Calculated properties

free-standing (111) slab of polar orthorhombic (Pca21) Hf0.5Zr0.5O2 with 6 cation layers, polar axis c, Hf and Zr in alternate planes, with 1 × (OH⁻ added on the positive face and H⁺ added on the negative face), doped with 1 Ge for Hf per 45 Å² cell, dopants in the middle layers by one-shot HSE06 on r²SCAN+rVV10 orbitals and geometries (remark: not checked against measurements) => E_sol (from rutile GeO2, releasing m-HfO2) 1.117 eV per Ge
vacuum-separated ZrO2 (111) slab containing 6 cation layers and constructed from the monoclinic structure (space group P21/c), clean surfaces, 1 substitutional Ge for Zr in a 49 Å² lateral cell, dopants at the film centre by r²SCAN on r²SCAN+rVV10 geometries (remark: not checked against measurements) => E_sol (from rutile GeO2, releasing m-ZrO2) 1.086 eV per Ge, size of the change in the vacuum-level discontinuity caused by doping 0.21 eV